1. the reaction Al(N(CH3)2)3Cl* → Al(N(CH3)2)3* + Cl* on Al/Cu-terminated θ-CuAl2(101): RPBE//rev-vdW-DF2 (remark: this method puts whole depositions too far uphill; the surface itself rearranges) reaction energy (each species adsorbed separately) -0.35 eV
2. fluorinated α-Al2O3(0001) with 15.3 F/nm², ligand transfer F* + SiFCl3 → Cl* + SiF2Cl2, which hands Cl to a top Al atom (originally bonded to 3 O and 3 F), simulation cell with a 1.37 nm² cross-section parallel to the surface: RPBE//r2SCAN+rVV10 (remark: not checked against measurements; a surface atom is also pulled from its site; the product has a lower form) reaction energy (from the separated reactants to the separated products) 1.91 eV, desorption energy of the gaseous product -0.36 eV